- CdZn2Se2Te (P3m1), (11-20) surface, 4.2 Å film: HSE06 hybrid DFT electron affinity 3.14 eV